Computed values

[r²SCAN+rVV10] OH-terminated α-cristobalite SiO₂(101) with 4.9 single Si-OH groups per nm², band of the Si-O stretch of OH bonded to Si (mixed with the bend of OH bonded to Si; motion of the slab's own bonds; the higher in wavenumber of 2 such; 5 modes per cell) at the reacting site before the step B-O-H* + HfCl4 → B-O-HfCl3* + HCl (earlier: BCl3 binds at O-H and loses Cl as HCl, then H2O replaces the grafted group's Cl with OH, releasing HCl (twice)), 1.6 nm² supercell: average length of the stretching bonds = 1.620 Å, bond-parallel Cartesian force constant k_∥ between the two bonded atoms = 27.8 eV/Å², fraction of the band's vibrational character from the assigned motion = 51 %